DFT results

| compound | system | theory | remark | work function change upon adsorption [eV] | size of the Hirshfeld-partitioned spin moment on the adsorbed species [μ_B] |
|---|---|---|---|---|---|
| adsorbed BCl₃ on bare Ti(0001) | adsorbed without dissociation, 0.84/nm² | r2SCAN+rVV10 | the slab's magnetism is unchecked; the slab's magnetism is probably much exaggerated; at best metastable, as a reacted form is lower in r2SCAN+rVV10 | -0.01 | 0.38 |